{"compound": "amorphous HfO2 with 6.7 × 10¹⁴ F atoms/cm²", "system": "reaction F* + Hf(NEtMe)4 → NEtMe* + HfF(NEtMe)3 (Hf(NEtMe)4 = tetrakis(ethylmethylamido)hafnium), 1.19 nm² cell, gas at 10 Pa", "method": "transition-state theory on r²SCAN+rVV10", "remark": "this method missed its lab check on sticking probabilities; a higher saddle may lie on the way; crowded by its periodic images; one patch of a glass that a learned potential made; the slab has a lower form", "Arrhenius activation energy at 250 °C, relative to the adsorbed state [eV]": 0.57, "log10 of the first-order pre-exponential factor for reaction of the adsorbed species in s⁻¹ at 250 °C": 11.2, "log10 of the surface reaction rate constant relative to the adsorbed state, k in s⁻¹, T = 250 °C": 5.8, "log10(k_rev/s⁻¹) at 250 °C": 8.9, "log10 of the forward turnover frequency in s⁻¹ at 250 °C, neglecting the reverse reaction": 4.0}